We ran LDA on BaNi₂Sn₂Sr (Cm, monoclinic) ((001)-plane biaxial strain: +1.5%) and found that its calculated bandgap energy is 0.0 eV.